| Crystal | Theory | Separation work [J/m^2] | Closest atomic contact across the interface [angstrom] | Dipole-induced potential shift at the interface [eV] |
|---|---|---|---|---|
| cubic CaS(100)/tetragonal PbTiO3(100) | r2SCAN+rVV10 | 1.74 | 2.43 | 0.323 |